Simulation summary

When Th₂Al₃Si (Pmm2) is calculated with r²SCAN, the formation energy is -0.54 eV per atom.

We ran r²SCAN on Cu₄NiSe₄ (I4̄2m) and found that its formation energy is -0.19 eV per atom.

When Sr2P2S6 (P21/c) is calculated with HSE, the formation energy is -1.25 eV per atom.

When BaInAs (Pnma) is calculated with r2SCAN+rVV10, the formation energy is -1.01 eV per atom.

When CdIn₄Sb₄S (R3m) is calculated with r²SCAN, the formation energy is -0.32 eV per atom.

When antiperovskite Sr₃SbN is calculated with r²SCAN, the formation energy is -1.13 eV per atom.

Experimentally, MnWO4 (P2/c) has a formation enthalpy of -312 kcal/mol, or -2.255 eV/atom (huebnerite, 298 K). When hübnerite (MnWO₄) is calculated with HSE, the formation energy is -2.16 eV per atom.

We ran r²SCAN on Ti6Ni7Al16 (Fm-3m) and found that its formation energy is -0.60 eV per atom.

When KBi₂CuS₄ (Cmc2₁) is calculated with r²SCAN, the formation energy is -0.65 eV per atom.

We ran r2SCAN+U on Ti₈O₁₃ (R3̄) and found that its formation energy is -3.17 eV per atom.

When BaGe6N8 (Imm2) is calculated with r²SCAN, the formation energy is -0.36 eV per atom.

When Fe₁₃Zn₃ (Pm3̄m) is calculated with r²SCAN, the formation energy is 0.02 eV per atom.